compound & space group & system & theory & remark & result & measured \\
\hline
rhombohedral Ga5 In2 P6 Sb1 & No. 160 & - & r2SCAN meta-GGA & - & formation energy from the elements -0.4 eV/atom & - \\
HfAuAg4 & F-43m & on the lattice of HfAuCu4 & DFT (PBEsol) & - & electronic DOS in a window of about ±0.2 eV centered on the Fermi energy 0.555 states/eV per atom & - \\
V7Co & I4/mmm & - & DFT-LDA & - & electronic DOS in a window of about ±0.2 eV centered on the Fermi energy 0.920 states/eV per atom & - \\
NaCrS2 & P-3m1 & on the lattice of NaCrSe2 & DFT-LDA & - & magnetic moment per atom 0.8 μ_B/atom & - \\
GaBP2 & R3m & - & revTPSS & - & conduction-band effective mass 0.35 m_0 & - \\
trigonal Ge3 S1 Se4 Te1 & No. 156 & - & rev-vdW-DF2 & - & atomic volume 23 Å3/atom & - \\
B1 VC & - & - & DFT (PBEsol) & - & ρ 5.957 g/cm3; mean nearest-neighbour distance 2.063 angstrom; length of lattice vector a 4.125 angstrom; minimum nearest-neighbour distance for V 2.063 angstrom & density = 5.8 g/cm³, a = 4.159 Å (B1 (NaCl), MC_x) \\
tetragonal Li1 S2 Tl1 Zn1 & No. 119 & - & SCAN+rVV10 & - & conduction-band effective mass 0.29 m_0 & - \\
CsLuCdSe3 & Cmcm & - & r2SCAN meta-GGA & - & conduction-band effective mass 0.26 m_0 & - \\
Ag1 As2 Bi1 Se6 & - & sheet, with the lattice vectors of AgP2BiSe6 & DFT (PBEsol) & - & hole eff. mass (directional harmonic avg.) 0.212 m_0 & - \\
CsCaP & P4/nmm & - & MACE-MPA-0 (machine-learned potential) & - & Hill shear modulus 13.75 GPa; aggregate Young's modulus Y (VRH) 35.49 GPa; elastic stiffness c11 54.31 GPa; elastic stiffness c12 12.56 GPa; elastic stiffness c13 20.17 GPa; elastic stiffness c33 40.57 GPa & - \\
orthorhombic Al2 La1 O6 Y1 & No. 44 & 9 GPa & LAK & doubtful & hole eff. mass (directional harmonic avg.) 1.656 m_0 & - \\